Task: estimate the DD-r2SCAN result for an arsenic substitutional next to a carbon substitutional in c-silicon (net spin 0 μB at charge +1 and 1 μB at charge 0) (remark: the pair isn't bound at some charges).
Answer: mass-weighted displacement ΔQ between the charge states (+1/0) 3.54 amu^½ Å and largest displacement of an atom between the charge states (+1/0) 0.53 Å

Task: estimate the HISS result for Sb on Al's site in α-Al2O3 (R-3c) (net spin 1 μB at charge -3 and 0 μB at charge -4, in a metastable form at charge -4) (remark: one charge is never the lowest (negative U); an unsure charge correction).
Answer: mass-weighted displacement ΔQ between the charge states (-3/-4) 3.05 amu^½ Å and largest displacement of an atom between the charge states (-3/-4) 0.23 Å

Task: estimate the r2SCAN result for antimony at the gallium position in wurtzite gallium nitride (P6<sub>3</sub>mc) (net spin 1 μB at charge +1 and 0 μB at charge 0).
Answer: mass-weighted displacement ΔQ between the charge states (+1/0) 3.71 amu^½ Å and largest displacement of an atom between the charge states (+1/0) 0.64 Å

Task: estimate the HISS result for manganese at the gallium position in monoclinic IGZO (P2/m) (with its cations ordered, net spin 2 μB at charge +2 and 3 μB at charge +1).
Answer: mass-weighted displacement ΔQ between the charge states (+2/+1) 2.46 amu^½ Å and largest displacement of an atom between the charge states (+2/+1) 0.17 Å

Q: What does HISS give for hydrogen at an interstitial site next to interstitial oxygen in alpha-quartz silica (net spin 1 μB at charge 0 and 0 μB at charge -1, in a metastable form at charge 0)?
A: The mass-weighted displacement ΔQ between the charge states (0/-1) is 12.81 amu^½ Å and the largest displacement of an atom between the charge states (0/-1) is 2.24 Å.

Task: estimate the HSE06 result for oxygen vacancy near the a-Al<sub>2</sub>O<sub>3</sub>/a-InGa<sub>3</sub>Zn<sub>2</sub>O<sub>8</sub> interface (1.1 Å into the amorphous InGa3Zn2O8 from interface 1, at a site bonded to 2 Ga + 1 In) (remark: one site in one model; one charge is only metastable; the glass itself may hold the carrier; a lower structure may be missing; this method missed its lab check; includes rebonding).
Answer: mass-weighted displacement ΔQ between the charge states (+2/0) 17.1 amu^½ Å

Task: estimate the HSE06 result for interstitial Ag in beta-Si3N4 (P63/m) (net spin 1 μB at charge -2 and 0 μB at charge -3) (remark: one charge is never the lowest (negative U)).
Answer: mass-weighted displacement ΔQ between the charge states (-2/-3) 1.20 amu^½ Å and largest displacement of an atom between the charge states (-2/-3) 0.10 Å

Q: What does DD-r2SCAN give for osmium at the zirconium position in baddeleyite (zirconia) (net spin 1 μB at charge -1 and 0 μB at charge -2)?
A: The mass-weighted displacement ΔQ between the charge states (-1/-2) is 3.89 amu^½ Å and the largest displacement of an atom between the charge states (-1/-2) is 0.24 Å.

Q: What does r2SCAN give for indium at the hafnium position next to an oxygen vacancy in m-hafnium oxide (on the O site with 3 Hf neighbours at a mean 2.08 Å, net spin 0 μB at charge -1 and 1 μB at charge -2) (remark: one charge would lose its carrier to a band)?
A: The mass-weighted displacement ΔQ between the charge states (-1/-2) is 2.26 amu^½ Å and the largest displacement of an atom between the charge states (-1/-2) is 0.14 Å.

Task: estimate the HSE06 result for Hg on Si's site in 4H-SiC (P63mc) (on the hexagonal site of Si, net spin 2 μB at charge 0 and 1 μB at charge -1).
Answer: mass-weighted displacement ΔQ between the charge states (0/-1) 1.17 amu^½ Å and largest displacement of an atom between the charge states (0/-1) 0.07 Å

Task: estimate the HISS result for an oxygen vacancy next to hydrogen at an interstitial site in β-gallium oxide (C2/m) (on the O site with 3 Ga neighbours at a mean 1.91 Å, net spin 1 μB at charge +2 and 0 μB at charge +1, in a metastable form at charge +2) (remark: one charge is never the lowest (negative U); the pair isn't bound at some charges).
Answer: mass-weighted displacement ΔQ between the charge states (+2/+1) 2.91 amu^½ Å and largest displacement of an atom between the charge states (+2/+1) 0.24 Å

Task: estimate the HSE06 result for C on Si's site near the interface of nitrided SiO2 on the polar faces of 4H-SiC (5.8 Å into the 4H-SiC from interface 1, the Si face, (0001), of 4H-SiC against nitrided SiO2, at a site bonded to 4 C) (remark: one site in one model; one charge is only metastable; this method missed its lab check; includes rebonding).
Answer: mass-weighted displacement ΔQ between the charge states (0/-2) 4.5 amu^½ Å

Q: What does HSE06 give for an O vacancy near the interface of Al2O3 on 4H-SiC(0001) (5.3 Å into the amorphous Al2O3 from interface 2, the C face, (000-1), of 4H-SiC against Al2O3, at a site bonded to 3 Al) (remark: one site in one model; not converged with the cell's size; a lower structure may be missing; this method missed its lab check; includes rebonding)?
A: The mass-weighted displacement ΔQ between the charge states (+2/0) is 10.4 amu^½ Å.

Q: What does HSE06 give for ruthenium at the gallium position in zinc-blende gallium phosphide (net spin 1 μB at charge 0 and 2 μB at charge -1) (remark: the spin is unsure)?
A: The mass-weighted displacement ΔQ between the charge states (0/-1) is 2.15 amu^½ Å and the largest displacement of an atom between the charge states (0/-1) is 0.11 Å.

Task: estimate the HSE06 result for a ruthenium substitutional in cubic diamond (carbon) (net spin 0 μB at charge 0 and 1 μB at charge -1).
Answer: mass-weighted displacement ΔQ between the charge states (0/-1) 1.59 amu^½ Å and largest displacement of an atom between the charge states (0/-1) 0.15 Å

Task: estimate the HSE06 result for H_i near the a-HfO<sub>2</sub>/a-InGaZnO<sub>4</sub> interface (0.5 Å into the amorphous HfO2 from interface 1, bonded to 1 O at charge +1, bonded to 1 In + 1 Zn at charge -1) (remark: one site in one model; one charge is only metastable; this method missed its lab check; includes rebonding).
Answer: mass-weighted displacement ΔQ between the charge states (+1/-1) 10.5 amu^½ Å

Q: What does HISS give for the vacancy in diamond-cubic germanium (Fd-3m) (net spin 0 μB at charge 0 and 1 μB at charge -1) (remark: the spin is unsure)?
A: The mass-weighted displacement ΔQ between the charge states (0/-1) is 2.84 amu^½ Å and the largest displacement of an atom between the charge states (0/-1) is 0.12 Å.

Task: estimate the HSE06 result for H_i near the a-HfO<sub>2</sub>/a-InGaZn<sub>4</sub>O<sub>7</sub> interface (1.1 Å into the amorphous InGaZn4O7 from interface 1, bonded to 1 O at charge +1, bonded to 1 Hf + 1 Zn at charge -1) (remark: one site in one model; one charge is only metastable; the glass itself may hold the carrier; this method missed its lab check; includes rebonding).
Answer: mass-weighted displacement ΔQ between the charge states (+1/-1) 13.0 amu^½ Å

Task: estimate the DD-r2SCAN result for Mo on In's site in bixbyite In2O3 (Ia-3) (on the In site with 6 O neighbours at a mean 2.19 Å, net spin 1 μB at charge +2 and 2 μB at charge +1, in a metastable form at charge +2).
Answer: mass-weighted displacement ΔQ between the charge states (+2/+1) 1.43 amu^½ Å and largest displacement of an atom between the charge states (+2/+1) 0.13 Å

Task: estimate the HSE06 result for an O vacancy near the interface of amorphous Al2O3 on amorphous SiO2 (4.1 Å into the amorphous Al2O3 from interface 2, at a site bonded to 3 Al) (remark: one site in one model; includes a wider rearrangement of the stack; not converged with the cell's size; an unsure charge correction; a lower structure may be missing; this method missed its lab check; includes rebonding).
Answer: mass-weighted displacement ΔQ between the charge states (+2/0) 23.1 amu^½ Å